Calculated properties

ordered W0.5Mo0.5S2 (P-3m1, #164) by HSE06 + SOC -> intrinsic carrier density at 900 K 3.2e+16 cm^-3
CoGeS (P21/c, #14) by HSE06 + SOC -> intrinsic carrier density at 300 K 3e+16 cm^-3, intrinsic carrier density at 600 K 4.3e+18 cm^-3, intrinsic carrier density at 900 K 3e+19 cm^-3
Cu2HgS3SeSn (Cm, #8) by r2SCAN + SOC (remark: The undoped crystal's own electrons and holes change the coefficient by 10 μV/K or more up to 10¹⁹ per cm³ at 300 K, up to 10²⁰ at 600 K and up to 10²⁰ at 900 K, and the second set's often at heavier doping and lower temperature too. Those values, of which some even have their sign reversed, hang on the gap, and on giving electrons and holes the same relaxation time. r2SCAN usually makes a gap too narrow. HSE06 gives these bands a gap of 0.62 eV) -> intrinsic carrier density at 300 K 1.7e+18 cm^-3, intrinsic carrier density at 600 K 8.7e+18 cm^-3, intrinsic carrier density at 900 K 2.3e+19 cm^-3
ordered Sr0.5Ca1.5Ge (Pmc21, #26) by r2SCAN + SOC (remark: The undoped crystal's own electrons and holes change the coefficient by 10 μV/K or more up to 10¹⁸ per cm³ at 600 K and up to 10¹⁹ at 900 K, and the second set's often at heavier doping and lower temperature too. Those values, of which some even have their sign reversed, hang on the gap, and on giving electrons and holes the same relaxation time. r2SCAN usually makes a gap too narrow. HSE06 gives these bands a gap of 0.81 eV) -> intrinsic carrier density at 600 K 6.3e+16 cm^-3, intrinsic carrier density at 900 K 1.5e+18 cm^-3
S2SeSn3 (P-3m1, #164) by r2SCAN + SOC (remark: The undoped crystal's own electrons and holes change the coefficient by 10 μV/K or more up to 10¹⁹ per cm³ at 300 K, up to 10²⁰ at 600 K and up to 10²⁰ at 900 K, and the second set's often at heavier doping and lower temperature too. Those values, of which some even have their sign reversed, hang on the gap, and on giving electrons and holes the same relaxation time. r2SCAN usually makes a gap too narrow. HSE06 gives these bands a gap of 0.17 eV) -> intrinsic carrier density at 300 K 1.1e+18 cm^-3, intrinsic carrier density at 600 K 1.4e+19 cm^-3, intrinsic carrier density at 900 K 4.2e+19 cm^-3
BiCuS (P1, #1) by HSE06 + SOC -> intrinsic carrier density at 300 K 1.4e+20 cm^-3, intrinsic carrier density at 600 K 1.8e+20 cm^-3, intrinsic carrier density at 900 K 2.5e+20 cm^-3
Ga2Th (I41/amd, #141) by HSE06 + SOC -> intrinsic carrier density at 300 K 1.9e+19 cm^-3, intrinsic carrier density at 600 K 7.5e+19 cm^-3, intrinsic carrier density at 900 K 1.8e+20 cm^-3
SbS (P-3m1) by r2SCAN + SOC (remark: The undoped crystal's own electrons and holes change the coefficient by 10 μV/K or more up to 10²⁰ per cm³ at 300 K, up to 10²⁰ at 600 K and up to 10²⁰ at 900 K, and the second set's often at heavier doping and lower temperature too. Those values, of which some even have their sign reversed, hang on the gap, and on giving electrons and holes the same relaxation time. r2SCAN usually makes a gap too narrow. HSE06 gives these bands a gap of 0.05 eV) -> intrinsic carrier density at 300 K 2.5e+19 cm^-3, intrinsic carrier density at 600 K 5.8e+19 cm^-3, intrinsic carrier density at 900 K 9.8e+19 cm^-3
PbSn3Te4 (Pm-3m) by HSE06 + SOC -> intrinsic carrier density at 300 K 5.7e+18 cm^-3, intrinsic carrier density at 600 K 1.1e+19 cm^-3, intrinsic carrier density at 900 K 2.2e+19 cm^-3
Ca2GeS3 (Immm, #71) by r2SCAN + SOC -> intrinsic carrier density at 900 K 3.7e+15 cm^-3
half-Heusler NiSnTi by r2SCAN + SOC (remark: The undoped crystal's own electrons and holes change the coefficient by 10 μV/K or more up to 10¹⁹ per cm³ at 600 K and up to 10²⁰ at 900 K, and the second set's often at heavier doping and lower temperature too. Those values, of which some even have their sign reversed, hang on the gap, and on giving electrons and holes the same relaxation time. HSE06 gives these bands a gap of 0.60 eV) -> intrinsic carrier density at 300 K 3.9e+15 cm^-3, intrinsic carrier density at 600 K 2e+18 cm^-3, intrinsic carrier density at 900 K 2.1e+19 cm^-3
Co2Se4Zn (Fd-3m, #227) by HSE06 + SOC -> intrinsic carrier density at 600 K 3e+16 cm^-3, intrinsic carrier density at 900 K 1.1e+18 cm^-3
Cu3Se2TaTe2 (Cmm2, #35) by r2SCAN + SOC -> intrinsic carrier density at 900 K 5.9e+16 cm^-3
Cu3SeTe3V (R3m, #160) by r2SCAN + SOC (remark: The undoped crystal's own electrons and holes change the coefficient by 10 μV/K or more up to 10¹⁸ per cm³ at 600 K and up to 10¹⁹ at 900 K, and the second set's often at heavier doping and lower temperature too. Those values hang on the gap, and on giving electrons and holes the same relaxation time. r2SCAN usually makes a gap too narrow. HSE06 gives these bands a gap of 1.03 eV) -> intrinsic carrier density at 600 K 4.7e+17 cm^-3, intrinsic carrier density at 900 K 7.3e+18 cm^-3
Cu2In2S6Si (Cc, #9) by r2SCAN + SOC (remark: The undoped crystal's own electrons and holes change the coefficient by 10 μV/K or more up to 10¹⁸ per cm³ at 600 K and up to 10¹⁹ at 900 K, and the second set's often at heavier doping and lower temperature too. Those values, of which some even have their sign reversed, hang on the gap, and on giving electrons and holes the same relaxation time. r2SCAN usually makes a gap too narrow. HSE06 gives these bands a gap of 1.69 eV) -> intrinsic carrier density at 600 K 3.3e+16 cm^-3, intrinsic carrier density at 900 K 8.7e+17 cm^-3
BCaNPd (P4/nmm, #129) by r2SCAN + SOC (remark: The undoped crystal's own electrons and holes change the coefficient by 10 μV/K or more up to 10²⁰ per cm³ at 300 K, up to 10²¹ at 600 K and up to 10²¹ at 900 K, and the second set's often at heavier doping and lower temperature too. Those values, of which some even have their sign reversed, hang on the overlap, and on giving electrons and holes the same relaxation time. r2SCAN can close a real gap. HSE06 gives these bands no gap) -> intrinsic carrier density at 300 K 2.3e+20 cm^-3, intrinsic carrier density at 600 K 3.2e+20 cm^-3, intrinsic carrier density at 900 K 4.5e+20 cm^-3